First-principles data

| Formula | Space group | Method | Atomic volume [Å3/atom] |
|---|---|---|---|
| AlNi2 | I4/mmm | r2SCAN+SOC | 11.3 |